hexagonal La2O3 in P-3m1, Al on La's site, charge -1, spin 1/2, about Cs symmetry, nucleus: La with 7 O at 2.35 to 2.70 Å, 6.81 Å from the atom with the most spin | PBEsol on HSE06 geometries (remark: hardly checked against measurements for such a metal; the cell is far too small for this state; the orbital term is left out, and may be large; the isotropic part lacks core polarization) | A_iso(¹³⁹La): 15.0 MHz | lanthanum-139 axial hyperfine parameter b (with A∥ = a + 2b): -0.30 MHz